First-principles data

| Compound | Space group | Case | Method | Remark | Result |
|---|---|---|---|---|---|
| a-In-Ga-O (cation ratio In:Ga = 2:1) | - | O atom (neighbours Ga at 1.89 Å (which has 5 O), Ga at 1.90 Å (4 O), In at 2.18 Å (5 O)), quenched structure 1, no defects, broadening of 1 eV, energy axis shifted so the ZnO peak matches experiment | r2SCAN with half a core hole | not checked against measurements; a learned potential made the glass | absolute height of the 1st of 3 peaks in the oxygen K-edge absorption spectrum 1.07 Mb; X-ray absorption cross-section σ at the 2nd of 3 O K-edge peaks 1.34 Mb; σ_abs at the 3rd of 3 O K-edge peaks 0.45 Mb |
| N/Ti-terminated TiN(100) with adsorbed Ti(CH3)Cl2 | - | - | rev-vdW-DF2 | this method missed its lab check | formation energy taking Ti(s), CH4(g), HCl(g) and H2(g) as the reference states -3.81 eV |
| monoclinic ZrO2 | P21/c | Tc on Zr's site, charge +2, spin 1/2, about C1 symmetry, nucleus: O with 1 Tc at 1.98 Å and 2 Zr at 2.12 to 2.13 Å, 1.98 Å from the atom with the most spin | r2SCAN on HSE06 geometries | in a test radical the isotropic part was over 25% off the all-electron value | isotropic hyperfine interaction with the oxygen-17 nucleus -1.91 MHz; uniaxial hyperfine constant b of the oxygen-17 nucleus (A∥ = a + 2b) -4.22 MHz |
| a-In–Ga–Zn–O with cation ratio In:Ga:Zn = 5:1:3 | - | Zn atom (bonded to 5 O; to 4 O without the defect; 2.74 Å from the defect) at interstitial H (charge +1; as a hydroxyl; nearest metals In at 2.5 Å, In at 2.6 Å, Zn at 2.6 Å, In at 2.7 Å and Zn at 2.7 Å) | r²SCAN | such values missed their lab check; a learned potential made the glass | C_Q (e²qQ/h) of ⁶⁷Zn 24.1 MHz; asymmetry parameter η of the electric field gradient tensor 0.35 |
| the sixth transition state in the aqueous cleavage of the Si-N bond of Si(NHSiH3)(NH2)2-NHSiH3 (a cluster model of silicon nitride) by H2F3⁻ | - | 3 further explicit waters, etchant at 1 mol/L, associative path; at this point: Si-N breaks | B3LYP-D4/C-PCM | - | d(Si–N) for the bond to the leaving group 2.515 Å; unsigned wavenumber of the imaginary mode 122 1/cm |
| hydroxylated α-Al2O3(0001) (15.3 bridging OH nm⁻²) | - | reaction O-H* + Al(OMe)3 → O-Al(OMe)2* + MeOH (first ligand exchange), cell area 1.37 nm² | r2SCAN+rVV10 | - | saddle-point distance R(H···O) of the bond formed in the reaction 1.66 Å; saddle-point distance R(Al···O) of the bond formed in the reaction 1.80 Å; TS bond length of the scissile O-H bond 1.00 Å; TS bond length of the scissile Al-O bond 1.75 Å; lower bound on the imaginary barrier frequency ω‡ 929 1/cm |
| hydroxyl-covered monoclinic HfO2(-111) with OH densities of 2.3 nm⁻² (terminal) and 2.3 nm⁻² (bridging) | - | C atom (bonded to 2 H, N and C; one of 8 alike) of intact adsorbed Hf(NEt2)4, surface coverage 0.57 nm⁻² | HSE06 ΔSCF on r2SCAN+rVV10 geometries | its lab check passed, but had no case like this; at best metastable, as a reacted form is lower | C 1s binding energy (referenced to the vacuum level of the adsorbate-free surface, calibrated to one measured line) 290.22 eV |
| amorphous In-Ga oxide (In:Ga = 1:2) | - | O atom (bonded to 3 In and 1 Ga; 3.40 Å from the defect) at an O vacancy (charge 0; the missing O was bonded to 2 In and 1 Ga; nearest metals In at 1.8 Å, Ga at 1.8 Å, In at 2.5 Å, Ga at 3.6 Å and Ga at 3.6 Å) | r²SCAN | such values missed their lab check; a learned potential made the glass | electric quadrupole coupling constant C_Q of the O-17 nucleus 1.72 MHz; asymmetry parameter η of the electric field gradient tensor 0.80 |
| a-In-Zn-O (cation ratio In:Zn = 2:1) | - | O atom (bonded to 2 In and 2 Zn; to 2 In and 1 Zn without the defect; 3.05 Å from the defect) at an O vacancy holding one H (charge -1; as H on metal; the missing O was bonded to 3 In and 1 Zn; nearest metals In at 1.9 Å, In at 2.1 Å, In at 2.6 Å, Zn at 2.7 Å and In at 2.9 Å) | HSE06 on r2SCAN geometries | such values missed their lab check; a learned potential made the glass; it may ionize in a larger cell; metals trap two of the electrons, and in HSE06 such forms are almost never as stable as charge +1 | electric quadrupole coupling constant C_Q of the O-17 nucleus 4.06 MHz |
| N vacancy in the near-interface region of Si3N4 on polar-face GaN | - | interface 2 between GaN (N face, (000-1)) and amorphous Si3N4, 3.7 Å into the Si3N4, 3 Si nearest neighbours | HSE06 | one site in one model; includes a wider rearrangement of the stack; the carrier is trapped on other atoms nearby; not converged with the cell's size; this method missed its lab check | defect effective U parameter centered on charge state +1 0.21 eV; defect effective U parameter centered on charge state 0 0.37 eV |
| Te-substituted In2O3 (Ia-3, 3.12% of In atoms replaced, dopant density 9.5×10²⁰ cm⁻³) | - | dopants: neutral and periodic, site neighbors: 6 O, lattice: undoped r2SCAN, site symmetry: 3, SOC: off | LAK on r2SCAN geometries | not checked against measurements; another form is close in energy, and other methods may prefer it | doping-induced shift of the lowest level of the split conduction band edge -1.091 eV; spectral weight of the lowest sublevel of the split CBM 32 %; doping-induced shift of the second-lowest level of the split conduction band edge 0.390 eV; unfolded spectral weight of the second-lowest component of the split conduction band minimum 65 % |
| F-43m InSb containing 4.5×10²⁰ cm⁻³ of Ca_In defects (3.12% of In sites) | - | ordered doping with neutral centers, lattice parameters constrained to undoped r2SCAN+rVV10 values, excluding spin-orbit coupling | LAK on r2SCAN geometries | the same calculation in HSE06 missed its lab check | doping-induced increase in optical bandgap 0.444 eV; m*_h,opt 0.436 m_e; unscreened plasma frequency 1.19 eV |
| β-Si3N4 | P63/m, hexagonal | Ti substituting for Si next to a H interstitial defect (Ti_Si–H_i), total magnetic moment 0 μB for q = -1 and 1 μB for q = -2 | r²SCAN | such values missed their lab check | free-to-bound emission linewidth at 0 K (hole capture in charge state -2) 0.55 eV |
| amorphous Ga-Zn oxide (Ga:Zn = 5:1) | - | O atom (bonded to 2 Ga and 1 Zn; 2.67 Å from the defect) at an O vacancy with one H 2.2 Å away (charge -1; as H on metal; the missing O was bonded to 2 Ga and 1 Zn; the metals nearest to the vacant site are Ga at 1.4 Å, Ga at 1.6 Å, Zn at 2.4 Å, Ga at 2.7 Å and Zn at 3.1 Å) | LAK on r2SCAN geometries | such values missed their lab check; a learned potential made the glass; metals trap two of the electrons | electric quadrupole coupling constant C_Q of the O-17 nucleus 5.40 MHz |
| a-In-Zn-O (cation ratio In:Zn = 1:1) | - | O atom (bonded to 1 In and 3 Zn; 3.49 Å from the defect) at an O vacancy holding one H (charge -1; as H on metal; the missing O was bonded to 1 In and 2 Zn; nearest metals Zn at 1.7 Å, In at 1.9 Å, Zn at 2.0 Å, Zn at 3.1 Å and Zn at 3.4 Å) | HSE06 on r2SCAN geometries | such values missed their lab check; a learned potential made the glass; it may ionize in a larger cell; metals trap two of the electrons, and in HSE06 such forms are almost never as stable as charge +1 | electric quadrupole coupling constant C_Q of the O-17 nucleus 3.33 MHz |
| zincite (ZnO) | - | N substituting for O next to a native Zn interstitial (N_O–Zn_i), most stable geometry for each charge state | HSEsol | not checked against measurements | (+/2+) double donor level above the valence band 0.05 eV; pressure coefficient of the energy separation from the VBM up to the (+2/+1) level -19 meV/GPa; pressure coefficient of the depth of the (+2/+1) charge transition level below the conduction band edge 33 meV/GPa |
| a shorted capacitor of wurtzite ZnO (0001) between WSi2(110) electrodes | - | 8 cation planes thick, tetragonal WSi2 strained to fit the film, abrupt single-domain model | LDA on r2SCAN+rVV10 geometries | the same calculation in r2SCAN+rVV10 missed its lab check; the electrode is strained by up to 5.8%; carriers spilled into the film in r2SCAN+rVV10, so barriers and fields reflect a pinned band edge, not the interface; includes any change in the interface's bonding | ΔΦ_B for electrons (P away from electrode − P toward electrode) -0.91 eV |
| initial intermediate in the rupture of the Si-N bond of Si(OH)3-NHSiH3, a molecular model of silicon nitride, by the OH⁻ anion in water | - | 4 further explicit waters, etchant at 1 mol/L, associative path; at this point: adduct | ωB97M-V/SMD//B3LYP-D4 | - | Si(central)–N(leaving) Wiberg index 0.69; q_IAO(central Si) 1.81 e; IAO partial charge of the leaving nitrogen atom -1.17 e |
| MoO2Br + GeH3Br abstraction channel of the gas-phase MoO2Br2 + GeH3 reaction | - | - | collision-limit rate theory on r2SCAN-D4//ωB97X-D3(BJ) | not checked against measurements; no saddle was found, and the real rate may be far lower | upper bound on log10(k_∞/cm³ molecule⁻¹ s⁻¹) at 100 °C -11.9; upper bound on log10(k_∞/cm³ molecule⁻¹ s⁻¹) at 200 °C -11.2; upper bound on log10(k_∞/cm³ molecule⁻¹ s⁻¹) at 300 °C -10.7; upper bound on log10(k_∞/cm³ molecule⁻¹ s⁻¹) at 400 °C -10.4 |
| a-In–Ga–Zn–O with cation ratio In:Ga:Zn = 3:1:1 | - | O atom (bonded to 2 In and 2 Zn at 2.12 to 2.14 Å), sample 8, generated by quenching, no defect introduced | HSE06 on r2SCAN geometries | such values missed their lab check; a learned potential made the glass | electric quadrupole coupling constant C_Q of the O-17 nucleus 2.71 MHz |
| gas-phase silylation Ir(hfac)(CO)2 + SiH4 → Ir(SiH3)(CO)2 + Hhfac | - | Hhfac: hexafluoroacetylacetone (enol), hfac: hexafluoroacetylacetonate | transition-state theory with Eckart tunneling on PW6B95-D3(BJ)//ωB97X-D3(BJ) | not checked against measurements | common logarithm of the high-pressure limiting rate coefficient in cm³ molecule⁻¹ s⁻¹ at 100 °C -24.8; common logarithm of the high-pressure limiting rate coefficient in cm³ molecule⁻¹ s⁻¹ at 200 °C -22.1; common logarithm of the high-pressure limiting rate coefficient in cm³ molecule⁻¹ s⁻¹ at 300 °C -20.4; common logarithm of the high-pressure limiting rate coefficient in cm³ molecule⁻¹ s⁻¹ at 400 °C -19.3 |
| V_As–H complex near the pseudomorphic In0.5Ga0.5As/InP(001) interface | - | in the In0.5Ga0.5As, 0.8 Å away from interface 1 | HISS | one site in one model; not checked against measurements | binding energy of H relative to a free H atom (positive if bound), charge state +1 before and after binding 2.09 eV; binding energy of H relative to a free H atom (positive if bound), charge state 0 before and after binding 2.92 eV; binding energy of H relative to a free H atom (positive if bound), charge state -1 before and after binding 2.69 eV; binding energy of H relative to a free H atom (positive if bound), charge state -2 before and after binding 2.75 eV; binding energy relative to an isolated H atom with the Fermi level at midgap of In0.5Ga0.5As (positive = bound) 2.47 eV; H binding energy E_b (free-atom reference, positive if bound, E_F at the In0.5Ga0.5As CBM) 2.89 eV |
| Si0.5Ge0.5(100) with OH at each dimer's Si site and H at its Ge site, arranged on alternate sides of the dimer row | - | band of the bend of GeH bonded to three Si (2 modes per cell) at the reacting site before the step O-H* + SiMe3(NMe2) → O-SiMe3* + HNMe2, 1.2 nm² surface cell | PBEsol | one random arrangement of the alloy | intensity-weighted mean harmonic frequency 537 1/cm |
| third transition state in the aqueous cleavage of the Hf-O bond of Hf(OSiH3)2(OH)-OSiH3 (a cluster model of a silicate of Hf) by H3PO4 | - | 3 further explicit waters, etchant at 1 mol/L, a path on which the metal first binds the new group; at this point: Hf-O breaks | B3LYP-D4/C-PCM | - | d(Hf–O) for the bond to the leaving group 2.856 Å; unsigned wavenumber of the imaginary mode 85 1/cm |